Simulation summary

When the first transition state in the aqueous cleavage of the Si-O bond of SiF-O at a corner of the cube Si8O12, whose other corners bear H (a cluster model of SiO2) by HF with H3O⁺ (3 further explicit waters, etchant at 1 mol/L, its parts already together, associative path; at this point: Si-F forms and H transfer) is calculated with ωB97M-V/SMD//B3LYP-D4, the Wiberg index of the scissile Si–O bond to the leaving group is 0.72, the q_IAO(central Si) is 1.97 e, the leaving-oxygen IAO charge is -1.00 e and the WBI of the forming Si–F bond is 0.25.

When Cr dissolved in TaN in #189 (element-rich limits at μi = μi(pure element) or where a vacancy formation energy reaches zero, other compounds neglected) is calculated with RPBE on r2SCAN geometries (remark: the same calculation in r2SCAN missed its lab check; may not be converged with the cell's size; this route is in doubt), the equilibrium activation energy Q for diffusion via Ta vacancies in the Ta-rich limit, measured from its lowest-energy site is 6.14 eV and the equilibrium Ea for Ta-vacancy-assisted diffusion from the ground-state site, N-rich is 4.17 eV.

When gaseous Rh(acac) (name: (acetylacetonato)rhodium) is calculated with binary-encounter-Bethe (BEB) theory on G0W0 levels//ωB97X-D3(BJ) (remark: not checked against measurements; a ground state's spin is unsure; spin-contaminated), the total electron ionization cross section at 8 eV is 0.212 Å², the total electron ionization cross section at 10 eV is 1.48 Å², the total electron ionization cross section at 12 eV is 2.98 Å², the total electron ionization cross section at 15 eV is 5.57 Å², the total electron ionization cross section at 20 eV is 10.6 Å² and the total electron ionization cross section at 30 eV is 17.5 Å².

When an In atom (bonded to 5 O and 1 H; to 6 O without the defect; 1.97 Å from the defect) at an O vacancy holding one H (charge -1; as H on metal; the missing O was bonded to 3 In and 1 Zn; nearest metals In at 2.0 Å, In at 2.1 Å, Zn at 2.4 Å, Zn at 3.2 Å and Zn at 3.2 Å) in amorphous phase of In-Ga-Zn-O with 2:1:3 cation stoichiometry is calculated with r2SCAN (remark: such values missed their lab check, which had only other elements; a learned potential made the glass; it may ionize in a larger cell; metals trap two of the electrons, and in HSE06 such forms are almost never as stable as charge +1; includes a lasting rearrangement of the glass), the quadrupole coupling constant C_Q of ¹¹⁵In is 113 MHz and the quadrupolar asymmetry is 0.71.

When the reaction CaH2* → Ca vacancy + CaH2(g) at a top Ca atom (originally bonded to 7 F) on (111)-oriented CaF2 surface (1.52 nm² surface cell) is calculated with r2SCAN+rVV10 (remark: not checked against measurements), the desorption energy (E_des) of the etch product is 6.15 eV.

When interstitial Cr in Ge4Se3S in P-1 (an ordered alloy, with the pure elements as reservoirs) is calculated with HSE06 (remark: a lower state may be missing; a hybrid suits this metal reservoir poorly; not checked against measurements), the E_f(q = +1, EF = E_VBM) is 0.09 eV.

We ran r2SCAN+rVV10 on the reaction Sn* + 4 F* + Hacnac(g) → Sn vacancy + SnF3(acnac)(g) + HF(g) (acnac = 4-iminopent-2-en-2-olate) at a top Sn atom (originally bonded to 5 O and 1 F) on fluorinated (110) surface of rutile SnO2 bearing 9.3 F atoms per nm² (1.29 nm² surface cell) (remark: this method missed its lab check on which materials etch; sensitive to the slab's thickness) and found that its energy of the overall reaction per atom removed is 5.25 eV.

We ran ωB97X-D3(BJ) on the transition state of the gas-phase silylation Co(Me-amd)2 + Si2H6 → Co(Me-amd)(SiH3) + SiH3N(C(CH3)(NCH3))(CH3) (quartet path; Me-amd: N,N'-dimethylacetamidinate) and found that its breaking cobalt–nitrogen bond distance is 2.05 Å, its order of the breaking cobalt-nitrogen bond from Mayer analysis is 0.51, its length of the breaking Si–Si bond is 2.40 Å, its Mayer bond index of the cleaving Si–Si bond is 0.85, its incipient Co–Si bond distance is 3.06 Å and its MBO(Co···Si) for the bond being formed is 0.13.